With DD-r2SCANH, we obtain for CdPbC4N4S4 (C2, #5) a theoretical minimum direct band gap of 5.141 eV.